Simulation summary

We ran DFT (LDA) on NiRu in R-3m, rhombohedral (+3% biaxial strain in the (0001) plane) and found that its density of states within about 0.2 eV of the Fermi level is 1.456 states/eV per atom and its mean Fermi velocity is 3.530 10⁵ m/s.